DFT results

PBEsol with spin–orbit coupling predicts that ThTc2 (space group P63/mmc) has a highest phonon energy of 33 meV.

r2SCAN with spin–orbit coupling predicts that holes in the valence band of TiFeRhAl (space group #216) (remark: The undoped crystal's own electrons and holes change the coefficient by 10 μV/K or more up to 10¹⁹ per cm³ at 600 K and up to 10²⁰ at 900 K, and the second set's often at heavier doping and lower temperature too. Those values hang on the gap, and on giving electrons and holes the same relaxation time. HSE06 gives these bands a gap of 1.28 eV) has a highest power factor over relaxation time (300 K) of 9.9 ×10¹⁰ W/(m K² s), a highest power factor over relaxation time (600 K) of 24 ×10¹⁰ W/(m K² s) and a highest power factor over relaxation time (900 K) of 40 ×10¹⁰ W/(m K² s).

r2SCAN+U predicts that FeScF₆ (space group #148) (T/K = 300) has a cubic forces at classical thermal displacements percent of harmonic of 20, a four phonon percent of heat carrying phonons scattering of 15 and a tunnelling percent of conductivity of 12.

DFT (r2SCAN) gives BaPtGeO6 (space group P312) (at 600 K) a lattice thermal conductivity within one 100 nm grain (a) of 2.4 W/(m K), a lattice thermal conductivity within one 100 nm grain (b) of 2.4 W/(m K) and a lattice thermal conductivity within one 100 nm grain (c) of 1.2 W/(m K).

DFT (r2SCAN) gives SrBi₂O₆ (space group #193) (T/K = 600) a lattice thermal conductivity of 2.8 W/(m K), an isotopically pure lattice thermal conductivity of 2.8 W/(m K), a lattice thermal conductivity in 100 nm grains of 2.1 W/(m K), a lattice thermal diffusivity of 1.2 mm²/s, an isochoric heat capacity of 2.40 MJ/(m³ K) and a heat capacity weighted anharmonic linewidth percent of frequency of 3.1.

r2SCAN with spin–orbit coupling predicts that electron transport in BaSb₂O₆ (space group #162) has a Seebeck coefficient at 300 K (doping 1e+18 per cm³) of -390 μV/K, a Seebeck coefficient at 300 K (doping 1e+19 per cm³) of -201 μV/K and a Seebeck coefficient at 300 K (doping 1e+20 per cm³) of -63 μV/K.

r2SCAN+rVV10 gives NbBr₄ (space group #12) (T/K = 300) a median speed (heat carriers along the worst direction) of 0.98 km/s and a median lifetime (heat carriers along the worst direction) of 12 ps.

DFT (r2SCAN) predicts that Ba₄Sb₂O₉ (space group #176) has a highest phonon frequency of 728 cm-1.

r2SCAN with spin–orbit coupling gives holes in the valence band of ordered BaTe₀.₇₅Se₀.₂₅ (space group #65) a highest power factor over relaxation time (300 K) of 6.8 ×10¹⁰ W/(m K² s), a highest power factor over relaxation time (600 K) of 21 ×10¹⁰ W/(m K² s) and a highest power factor over relaxation time (900 K) of 35 ×10¹⁰ W/(m K² s).

HSE06 with spin–orbit coupling predicts that electron transport in In₂Te₂Se (space group #109) has a highest power factor over relaxation time (300 K) of 11 ×10¹⁰ W/(m K² s), a highest power factor over relaxation time (600 K) of 26 ×10¹⁰ W/(m K² s) and a highest power factor over relaxation time (900 K) of 37 ×10¹⁰ W/(m K² s).

r2SCAN with spin–orbit coupling predicts that holes in the valence band of Sr₂BN₂Cl (space group #62) has a Seebeck coefficient at 600 K (doping 1e+18 per cm³) of 767 μV/K, a Seebeck coefficient at 600 K (doping 1e+19 per cm³) of 569 μV/K, a Seebeck coefficient at 600 K (doping 1e+20 per cm³) of 371 μV/K and a Seebeck coefficient at 600 K (doping 1e+21 per cm³) of 177 μV/K.

DFT (r2SCAN) gives KCa₄(BO₃)₃ (space group #40) (remark: signs depend on the cell's orientation) a Pockels coefficient (r42) of 1.10 pm/V, a Pockels coefficient (r51) of -1.06 pm/V, a Pockels coefficient (r13) of -0.59 pm/V, a Pockels coefficient (r23) of 0.57 pm/V and a Pockels coefficient (r33) of -0.31 pm/V.